Calculated properties

clean TiN (100) facet, reaction [C3H4F3S]* + Ru(tmm)(CO)3 → [C3H4F3S]Ru(tmm)(CO)2* + CO (Ru(tmm)(CO)3 = tricarbonyl(trimethylenemethane)ruthenium) at a full inhibitor layer of CF3C2H4SH (bound by CF3C2H4SH → C3H4SF3* + ½ H2; 5.6 per nm²), less one molecule per cell,, 1.78 nm² supercell by rev-vdW-DF2//r2SCAN+rVV10 (remark: not checked against measurements; from a constrained structure, not a true saddle; its electronic state is in doubt) -> activation barrier (from the adsorbed state) 4.80 eV
methylated amorphous SiO2 (a model of SiOCH), with 2.8 Si-CH3 and 1.4 OH per nm², carrying the product of O-H* + Ru(dmpd)2 → O-Ru(dmpd)* + Hdmpd, reaction Ru(dmpd)* + H2 → RuH(dmpd)* + H* (with that H on an atom that held the fragment), 1.45 nm² supercell by optB88-vdW//r2SCAN+rVV10 (remark: not checked against measurements; one patch of a glass that a learned potential made; the precursor's own reaction is doubtful; the slab may have a lower form) -> activation barrier (from the adsorbed state) 1.13 eV, transition-state energy (relative to the separated reactants) 0.62 eV, reaction energy (from the separated reactants to the adsorbed products) 0.53 eV
clean (10-10) surface of ruthenium, reaction [C6H5N]H* + Ru(EtCp)2 → [C6H5N]Ru(EtCp)* + EtCpH (Ru(EtCp)2 = bis(ethylcyclopentadienyl)ruthenium) at a full inhibitor layer of aniline (bound by aniline → C6H6N* + ½ H2; 3.3 per nm²), 0.92 nm² supercell by r2SCAN+rVV10 (remark: not checked against measurements; a spectator ligand has slipped on or left its metal; an unconfirmed saddle; crowded by its periodic images; r2SCAN+rVV10's magnetism here may be an artefact) -> activation barrier (from the adsorbed state) 3.47 eV
(2×1)-reconstructed Si0.5Ge0.5(100) with each dimer atom capped by one Cl, reaction PH2(tBu) → PH(tBu)* + H* (PH2(tBu) = (tert-butyl)phosphine), 1.22 nm² supercell by r2SCAN+rVV10 (remark: this method missed its lab check on barriers; a lower, reacted state exists; one random arrangement of the alloy) -> activation barrier (from the adsorbed state) 1.08 eV
amorphous WO3 with 4.1 OH per nm² (a model of tungsten's native oxide), carrying the product of O-H* + Mo(cht)(CO)3 → O-Mo(CO)3(cht·H)*, reaction Mo(CO)3(cht·H)* + H2 → MoH(CO)3* + cht·H2, 1.46 nm² supercell by r2SCAN+rVV10 (remark: not checked against measurements; a higher saddle may lie on the way; one patch of a glass that a learned potential made; the precursor's own reaction is doubtful) -> activation barrier (from the adsorbed state) 1.21 eV, transition-state energy (relative to the separated reactants) 1.11 eV
clean (111) surface of platinum, reaction [C5H4N]* + MoCl5 → Cl* + [C5H4N]MoCl4* at a full inhibitor layer of pyridine (bound by pyridine → C5H4N* + ½ H2; 4.2 per nm²), 1.67 nm² supercell by rev-vdW-DF2//r2SCAN+rVV10 (remark: not checked against measurements; from a constrained structure, not a true saddle; the adsorbed precursor is ionized, so this holds only at about one per cell) -> activation barrier (from the adsorbed state) 1.69 eV
a-Si3N4 surface at coverages of 4.3 nm⁻² for F and 4.3 nm⁻² for NH, reaction N-H* + Ru(PhEt)(Et-chd) → N-Ru(PhEt)(Et-chd·H)* (Ru(PhEt)(Et-chd) = (1-ethyl-1,4-cyclohexadiene)(ethylbenzene)ruthenium), 1.16 nm² supercell by ωB97M-V//r2SCAN+rVV10 (remark: r2SCAN+rVV10 missed its lab check on barriers; a lower path may exist; crowded by its periodic images; its edge-sharing tetrahedra may be unusually reactive; one patch of a glass that a learned potential made; the saddle may be that of another motion; the slab has a lower form) -> activation barrier (from the adsorbed state) 1.99 eV
GaN(0001), with OH on three in four of the top Ga atoms and H2O on the rest, reaction MoF6 → MoF5* + F*, 1.05 nm² cell by HSE06-D3(BJ)//r2SCAN+rVV10 (remark: r2SCAN+rVV10 missed its lab check on barriers; includes a surface proton's move; other bonds change too; the polar slab has an unscreened field; the saddle may be that of another motion; the slab has a lower form) -> activation barrier (from the adsorbed state) 1.33 eV